Computed values

| formula | space group | case | method | remark | result | experiment |
|---|---|---|---|---|---|---|
| NaBaHgBi | F-43m | +1% biaxial strain in the (111) plane | PET-OMAD-S (machine-learned potential) | - | volume 32.6 Å³ per atom | - |
| W2TiSiC4 | P3m1, No. 156 | - | r2SCAN | - | lattice constant a 3.203 Å; lattice constant c 11.01 Å; density 8.346 g/cm³; mean distance to the nearest neighbour 1.957 Å | - |
| AgCo2GaTe4 | I-42m, No. 121 | - | SevenNet-0 (machine-learned potential) | not the ground state; without LO-TO splitting | top optical phonon 217 cm⁻¹ | - |
| In5N4P | I-4m2 | - | MACE-MPA-0 (machine-learned potential) | - | bulk modulus 96 GPa | - |
| YZnAl | P6_3/mmc, No. 194 | (0001) plane strained biaxially by -2.4% | LDA | doubtful: the average over energy may be far from the value at the Fermi level itself, and can even change the other way | density of states within about 0.2 eV of the Fermi level 0.593 states/eV per atom | - |
| Cs3RbGa4H4 | Pm, No. 6 | - | LDA | - | calculated band gap 0.00 eV | - |
| MnRh5Cu2 | I4/mmm, No. 139 | (100) plane strained biaxially by +1.6% | HSE06 | - | net moment 0.39 μB per atom | - |
| Ni2CuAl5 | Imm2, No. 44 | - | rev-vdW-DF2 | doubtful: it includes the strain energy of another functional's geometry | energy of formation -0.26 eV per atom | - |
| MnNiZn4Cd2 | P4/mmm | - | WC | - | density of states within about 0.2 eV of the Fermi level 0.393 states/eV per atom; spin polarisation near the Fermi level -13.10 %; largest spin moment on one atom 3.234 μB | - |
| Nb6MnIn | Pm-3 | - | PET-OMat-S (machine-learned potential) | - | bulk modulus 179 GPa | - |
| strontium oxide (SrO) | P6_3/mmc, No. 194 | (11-20) plane strained biaxially by -2% | r2SCAN | doubtful | mean electron mass 0.72 electron masses | unstrained SrO (Fm-3m): electron mass 0.77 m_e (polaron, Hall mobility) |
| VCrP8 | C2 | on the lattice of TiCrP8 | r2SCAN | doubtful | mean distance to the nearest neighbour 2.242 Å; mean distance from the V site to its 6 nearest neighbours 2.439 Å | - |